Calculated properties

Mg2Ge2SbAs2P (space group C2) by DFT-PBEsol → v_L (polycrystal) 4.631 km s⁻¹, shear sound speed (polycrystalline) 2.401 km s⁻¹, θ_D^el 272.3 K
Ca3Ag7Zn2 (space group R-3m) by r2SCAN+D3(BJ) → calculated bandgap 0.00 eV
V2MoAl (space group P42/mmc), Ta_Mo, 1 of 8 replaced by DFT-r2SCAN → electronic DOS in a window of about ±0.4 eV centered on the Fermi energy 1.144 states/eV per atom
TiPdSi (space group Pnma), Zr_Ti, 1 of 8 replaced by DFT-r2SCAN → energy of substitution -0.36 eV
Y2Cr2C3 (space group C2/m), (010) surface, 6.7 Å film by PBEsol+DMFT → maximum PM-phase persistent d-shell moment 0.534 μ_B, instantaneous d-shell moment (maximum over sites) 1.945 μ_B, quasiparticle mass renormalisation 1.264
Zr2Ta2MoC5 (space group C2/m), C_i^×, 30-atom supercell, referenced to the pure elements by r2SCAN+SOC (remark: doubtful: it includes the strain energy of another functional's geometry) → E_form 3.41 eV
(0001) Ti2V4W3 surface (space group P-3m1), 8.0-Å-thick slab by HSEsol → calculated bandgap 0.00 eV
PdNi7 (space group Fm-3m) by DFT-PBEsol (remark: doubtful: the average over energy may be far from the value at the Fermi level itself, and can even change the other way) → spin polarization near E_F -63.56 %
SnSb3Te6 (space group Cm), sheet, 2-layer slab by SOGGA → electronic DOS in a window of about ±0.2 eV centered on the Fermi energy 0.359 states/eV per atom
(101) CaAu4Ag2 surface (space group I4/mmm), 8.5-Å-thick slab by DFT-PBEsol → γ_surf 1.05 J m-2
(010) Pt3Ni2Al surface (space group Cmmm), 11.6-Å-thick slab by DFT-HSE06 (remark: doubtful) → workfunction 4.69 eV
FrRb4H5 (space group Immm) by DFT-PBEsol → Voigt–Reuss–Hill shear modulus 8.60 GPa, VRH Young's modulus 20.72 GPa, isotropic Poisson ratio (VRH) 0.205, v_L (polycrystal) 2.589 km s⁻¹, shear sound speed (polycrystalline) 1.577 km s⁻¹
(001) MnIr4 surface (space group I4/m), 7.6-Å-thick slab by DFT-r2SCAN (remark: not the ground state) → γ_surf 2.92 J m-2
Fr4HfTe4 (space group I-42m) by PET-MAD-S 1.6+D3(BJ) (machine-learned potential) → Voigt–Reuss–Hill shear modulus 2.36 GPa, VRH Young's modulus 6.64 GPa, second-order elastic constant C11 19.90 GPa, second-order elastic constant C12 6.51 GPa, second-order elastic constant C13 7.53 GPa, second-order elastic constant C33 21.89 GPa
SrSnS2 (space group Cm) by PET-OMAD-S (machine-learned potential) → cell volume per atom 25.6 Å³ per atom
tetragonal CsRbOsO₄ (space group I4̄), potassium substituting for rubidium, 1/4 substitution by DFT (LDA) (remark: doubtful: it includes the strain energy of another functional's geometry) → energy of substitution -0.01 eV
ordered FeSi0.875Ge0.125 (space group R3) by DFT-r2SCAN → cell volume per atom 10.8 Å³ per atom
WTlOBr4 (space group C2/m), Va_Br^× (site 1 of 2), 28-atom supercell by rVV10 → electronic DOS in a window of about ±0.4 eV centered on the Fermi energy 0.613 states/eV per atom
(010) CaPtSi surface (space group Pnma), 4.3-Å-thick slab by DFT-HSE06 (remark: doubtful) → workfunction 2.77 eV
AuBi, (10-10) film, film thickness ~12 Å by HISS → calculated bandgap 0.00 eV
bcc metallic silver by WC → electronic DOS in a window of about ±0.4 eV centered on the Fermi energy 0.298 states/eV per atom
(100) Li3ClI2 surface (space group Imm2), 8.6-Å-thick slab by DFT-PBEsol → VBM depth below vacuum 6.57 eV
La2Rh2In3 (space group C2/m) by MACE-MPA-0 (machine-learned potential) → lowest ω_opt(Γ) (< 0 if imaginary) 58.47 cm⁻¹
(11-20) RuNi surface (space group P3m1), 3.9-Å-thick slab by DFT-r2SCAN (remark: doubtful: it includes the strain energy of another functional's geometry) → γ_surf 2.70 J m-2